Relaxed structures from a DFT study of CH2CH2I adsorbed on Mo(110) precovered with 3.6 PF3 per nm²

They can include metastable forms and reference structures, such as a clean host or a free molecule. Learned potentials proposed many of the starting structures, and made any amorphous part.

A slab (C2F12H4IMo64P4), relaxed in rev-vdW-DF2 with the first 32 atoms held:
87
Lattice="10.9074 0 0 -3.6358 10.2836 0 0 0 22.5" pbc="T T F"
Mo 0 0 6
Mo 2.727 0 6
Mo 5.454 0 6
Mo 8.181 0 6
Mo -0.909 2.571 6
Mo 1.818 2.571 6
Mo 4.545 2.571 6
Mo 7.272 2.571 6
Mo -1.818 5.142 6
Mo 0.909 5.142 6
Mo 3.636 5.142 6
Mo 6.363 5.142 6
Mo -2.727 7.713 6
Mo 0 7.713 6
Mo 2.727 7.713 6
Mo 5.454 7.713 6
Mo 0.909 1.285 8.226
Mo 3.636 1.285 8.226
Mo 6.363 1.285 8.226
Mo 9.089 1.285 8.226
Mo 0 3.856 8.226
Mo 2.727 3.856 8.226
Mo 5.454 3.856 8.226
Mo 8.181 3.856 8.226
Mo -0.909 6.427 8.226
Mo 1.818 6.427 8.226
Mo 4.545 6.427 8.226
Mo 7.272 6.427 8.226
Mo -1.818 8.998 8.226
Mo 0.909 8.998 8.226
Mo 3.636 8.998 8.226
Mo 6.363 8.998 8.226
Mo 1.83 2.588 10.447
Mo -1.81 5.146 10.421
Mo 7.267 10.282 10.426
Mo 2.721 0.005 10.477
Mo 8.19 0.008 10.473
Mo -0.906 2.574 10.49
Mo 4.549 2.567 10.47
Mo 7.257 2.552 10.45
Mo 0.902 5.135 10.473
Mo 3.628 5.131 10.455
Mo 6.353 5.128 10.467
Mo -0.001 7.716 10.462
Mo 2.724 7.696 10.456
Mo 5.46 7.736 10.457
Mo 8.176 7.712 10.48
Mo 1.832 10.279 10.475
Mo 0.936 1.301 12.644
Mo 3.649 1.281 12.6
Mo 6.351 1.312 12.639
Mo 9.118 1.27 12.611
Mo 2.743 3.837 12.619
Mo -0.008 3.893 12.632
Mo 5.472 3.861 12.612
Mo -0.875 6.449 12.605
Mo 1.828 6.411 12.603
Mo 7.307 6.417 12.642
Mo -1.794 8.992 12.647
Mo 0.873 8.982 12.645
Mo 6.364 9.023 12.638
Mo 8.187 3.869 12.65
Mo 4.533 6.36 12.683
Mo 3.63 9.009 12.693
C -0.747 8.011 14.468
H -0.515 6.893 14.58
P 3.61 5.782 14.719
H 0.244 8.475 14.755
P 0.96 1.745 14.935
P 3.242 9.742 14.871
P 8.086 3.885 14.996
F 6.281 0.985 15.107
F 3.238 4.235 15.132
F 2.088 6.307 15.138
I 7.036 7.81 15.063
F 0.552 3.184 15.526
C -1.671 8.33 15.612
F 2.312 1.614 15.787
F 8.546 2.62 15.845
F 6.692 4.083 15.756
F 8.891 4.964 15.864
F 2.225 9.076 15.911
H -1.725 9.386 15.89
F 4.422 9.927 15.924
F 0.068 0.899 15.957
F 4.22 6.141 16.153
H -1.562 7.681 16.492

A slab (C2F12H4IMo64P4), relaxed in rev-vdW-DF2 with the first 32 atoms held:
87
Lattice="10.9074 0 0 -3.6358 10.2836 0 0 0 22.5" pbc="T T F"
Mo 0 0 6
Mo 2.727 0 6
Mo 5.454 0 6
Mo 8.181 0 6
Mo -0.909 2.571 6
Mo 1.818 2.571 6
Mo 4.545 2.571 6
Mo 7.272 2.571 6
Mo -1.818 5.142 6
Mo 0.909 5.142 6
Mo 3.636 5.142 6
Mo 6.363 5.142 6
Mo -2.727 7.713 6
Mo 0 7.713 6
Mo 2.727 7.713 6
Mo 5.454 7.713 6
Mo 0.909 1.285 8.226
Mo 3.636 1.285 8.226
Mo 6.363 1.285 8.226
Mo 9.089 1.285 8.226
Mo 0 3.856 8.226
Mo 2.727 3.856 8.226
Mo 5.454 3.856 8.226
Mo 8.181 3.856 8.226
Mo -0.909 6.427 8.226
Mo 1.818 6.427 8.226
Mo 4.545 6.427 8.226
Mo 7.272 6.427 8.226
Mo -1.818 8.998 8.226
Mo 0.909 8.998 8.226
Mo 3.636 8.998 8.226
Mo 6.363 8.998 8.226
Mo 0.887 5.132 10.448
Mo -1.813 5.151 10.436
Mo -0.93 10.28 10.446
Mo 7.266 10.282 10.42
Mo 5.446 0.007 10.487
Mo 8.18 0.001 10.476
Mo 7.27 2.547 10.452
Mo -0.908 2.569 10.487
Mo 1.84 2.585 10.463
Mo 4.561 2.579 10.462
Mo 3.631 5.138 10.464
Mo 6.368 5.119 10.456
Mo 0.001 7.711 10.481
Mo 2.733 7.732 10.455
Mo 5.453 7.708 10.47
Mo 8.179 7.706 10.48
Mo 6.407 1.282 12.639
Mo 9.111 1.283 12.62
Mo 0.008 3.919 12.639
Mo 2.74 3.872 12.605
Mo 5.447 3.879 12.595
Mo 4.559 6.409 12.591
Mo 7.27 6.414 12.635
Mo -0.867 6.455 12.628
Mo -1.812 9.001 12.64
Mo 0.891 8.98 12.631
Mo 3.617 8.989 12.64
Mo 6.361 9.02 12.61
Mo 0.919 1.282 12.653
Mo 3.66 1.317 12.676
Mo 8.198 3.857 12.653
Mo 1.886 6.453 12.68
C -0.946 7.998 14.525
H -0.657 6.9 14.639
P 2.635 7.078 14.786
H 0.005 8.509 14.82
P 4.478 1.333 14.858
P 0.543 1.762 14.908
P 7.916 4.032 14.979
F 6.117 1.208 15.072
I 6.841 7.801 15.055
F 3.294 8.586 15.079
F 0.215 3.277 15.378
F 6.485 4.396 15.607
F 3.815 6.32 15.589
F 10.26 1.063 15.713
C -1.891 8.297 15.653
F 4.324 2.567 15.843
F 8.746 5.093 15.848
F 4.166 0.206 15.948
F 8.183 2.804 15.948
H -1.947 9.354 15.933
F 1.627 1.518 16.06
F 1.675 7.162 16.071
H -1.792 7.646 16.531

A slab (C2F12H4IMo64P4), relaxed in rev-vdW-DF2 with the first 32 atoms held:
87
Lattice="10.9074 0 0 -3.6358 10.2836 0 0 0 22.5" pbc="T T F"
Mo 0 0 6
Mo 2.727 0 6
Mo 5.454 0 6
Mo 8.181 0 6
Mo -0.909 2.571 6
Mo 1.818 2.571 6
Mo 4.545 2.571 6
Mo 7.272 2.571 6
Mo -1.818 5.142 6
Mo 0.909 5.142 6
Mo 3.636 5.142 6
Mo 6.363 5.142 6
Mo -2.727 7.713 6
Mo 0 7.713 6
Mo 2.727 7.713 6
Mo 5.454 7.713 6
Mo 0.909 1.285 8.226
Mo 3.636 1.285 8.226
Mo 6.363 1.285 8.226
Mo 9.089 1.285 8.226
Mo 0 3.856 8.226
Mo 2.727 3.856 8.226
Mo 5.454 3.856 8.226
Mo 8.181 3.856 8.226
Mo -0.909 6.427 8.226
Mo 1.818 6.427 8.226
Mo 4.545 6.427 8.226
Mo 7.272 6.427 8.226
Mo -1.818 8.998 8.226
Mo 0.909 8.998 8.226
Mo 3.636 8.998 8.226
Mo 6.363 8.998 8.226
Mo -1.81 5.147 10.426
Mo 2.726 7.723 10.413
Mo 7.264 10.281 10.423
Mo 2.725 0.003 10.476
Mo 8.194 0.014 10.467
Mo -0.909 2.573 10.488
Mo 1.835 2.59 10.452
Mo 4.547 2.568 10.47
Mo 7.26 2.551 10.45
Mo 0.891 5.125 10.46
Mo 3.629 5.143 10.469
Mo 6.363 5.122 10.452
Mo 0.008 7.711 10.482
Mo 5.449 7.712 10.486
Mo 8.18 7.71 10.48
Mo 1.829 10.279 10.476
Mo 0.936 1.293 12.641
Mo 3.644 1.277 12.605
Mo 6.35 1.307 12.636
Mo 9.116 1.277 12.615
Mo 2.757 3.834 12.627
Mo -0.016 3.9 12.627
Mo 5.455 3.877 12.598
Mo 8.184 3.86 12.65
Mo -0.877 6.45 12.626
Mo 1.876 6.409 12.644
Mo 4.572 6.423 12.607
Mo 7.291 6.41 12.638
Mo -1.809 8.993 12.646
Mo 6.369 9.028 12.636
Mo 0.871 8.985 12.665
Mo 3.615 9.011 12.671
C -0.846 8.011 14.503
H -0.576 6.905 14.603
P 2.401 5.845 14.84
H 0.125 8.503 14.795
P 0.826 1.692 14.938
P 3.23 9.698 14.866
P 7.99 3.885 14.988
F 6.267 0.941 15.097
I 6.933 7.771 15.062
F 2.833 4.292 15.153
F 0.339 3.112 15.512
C -1.778 8.285 15.649
F 6.565 4.107 15.691
F 3.629 6.457 15.671
F -0.096 0.814 15.905
F 2.131 1.594 15.86
F 8.396 2.623 15.868
F 8.775 4.96 15.878
F 2.179 9.029 15.874
F 1.353 5.929 16.04
H -1.848 9.331 15.959
F 4.377 9.874 15.955
H -1.673 7.606 16.506

A slab (C2F12H4IMo64P4), relaxed in rev-vdW-DF2 with the first 32 atoms held:
87
Lattice="10.9074 0 0 -3.6358 10.2836 0 0 0 22.5" pbc="T T F"
Mo 0 0 6
Mo 2.727 0 6
Mo 5.454 0 6
Mo 8.181 0 6
Mo -0.909 2.571 6
Mo 1.818 2.571 6
Mo 4.545 2.571 6
Mo 7.272 2.571 6
Mo -1.818 5.142 6
Mo 0.909 5.142 6
Mo 3.636 5.142 6
Mo 6.363 5.142 6
Mo -2.727 7.713 6
Mo 0 7.713 6
Mo 2.727 7.713 6
Mo 5.454 7.713 6
Mo 0.909 1.285 8.226
Mo 3.636 1.285 8.226
Mo 6.363 1.285 8.226
Mo 9.089 1.285 8.226
Mo 0 3.856 8.226
Mo 2.727 3.856 8.226
Mo 5.454 3.856 8.226
Mo 8.181 3.856 8.226
Mo -0.909 6.427 8.226
Mo 1.818 6.427 8.226
Mo 4.545 6.427 8.226
Mo 7.272 6.427 8.226
Mo -1.818 8.998 8.226
Mo 0.909 8.998 8.226
Mo 3.636 8.998 8.226
Mo 6.363 8.998 8.226
Mo 1.821 2.574 10.415
Mo -1.812 5.144 10.418
Mo 2.723 7.698 10.448
Mo 7.262 10.277 10.429
Mo 2.72 0.007 10.48
Mo 5.466 -0.001 10.474
Mo 8.195 0.01 10.469
Mo -0.907 2.575 10.488
Mo 4.542 2.572 10.481
Mo 7.26 2.555 10.452
Mo 0.908 5.131 10.473
Mo 6.357 5.127 10.462
Mo 3.648 5.151 10.45
Mo -0.003 7.72 10.458
Mo 5.454 7.714 10.488
Mo 8.176 7.714 10.484
Mo 0.941 1.317 12.643
Mo 3.645 1.293 12.619
Mo 6.348 1.301 12.636
Mo 9.122 1.275 12.611
Mo 5.462 3.849 12.616
Mo 0 3.898 12.63
Mo 8.181 3.871 12.648
Mo -0.866 6.448 12.595
Mo 1.857 6.422 12.586
Mo 4.545 6.423 12.649
Mo 7.303 6.415 12.634
Mo -1.794 8.996 12.646
Mo 0.873 8.978 12.64
Mo 6.375 9.041 12.65
Mo 2.78 3.894 12.677
Mo 3.633 9 12.672
C -0.719 7.998 14.453
H -0.465 6.882 14.552
H 0.268 8.48 14.732
P 3.116 4.867 14.763
P 3.258 9.67 14.869
P 0.976 1.663 14.959
P 8.102 3.856 14.996
F 4.328 5.989 15.045
F 6.264 0.889 15.139
I 7.064 7.811 15.06
F 1.997 5.825 15.452
F 0.584 3.056 15.649
C -1.621 8.289 15.615
F 2.322 1.442 15.802
F 8.548 2.575 15.83
F 6.715 4.068 15.764
F 0.064 0.769 15.925
F 8.929 4.917 15.866
F 2.266 8.94 15.889
H -1.659 9.333 15.937
F 4.435 9.859 15.926
F 3.445 4.072 16.102
H -1.53 7.596 16.461
